Tl2CO3 in C2/m, monoclinic, (001) slab, 6.4 Å thick film; LDA; electron affinity 2.7 eV
ZnAlAsSe in R3m, rhombohedral, (11-20) slab, 8.0 Å thick film; TASK; electron affinity 3.0 eV
NaIBr2 in P63/mmc, hexagonal, (11-20) slab, 11.5 Å thick film; r2SCAN+D3(BJ); electron affinity 4.5 eV
SrIn2I4 in C2/m, monoclinic, (110) slab, 13.3 Å thick film; r2SCAN+D4; electron affinity 2.5 eV